Computed values

antiperovskite Ti3TlC, (210) surface / DFT-r2SCAN / surface energy 2.28 J m⁻²
tetragonal CuZn2AlSe4 (I-42m, tetragonal) / r2SCAN+rVV10 / formation energy -0.78 eV atom⁻¹
orthorhombic TbFe4Si2 (Pnnm, orthorhombic) / DFT-r2SCAN / volume per atom 14.3 Å³ per atom
CaZnSi (P63/mmc), (10-13) surface / DFT-r2SCAN / surface energy 1.08 J m⁻²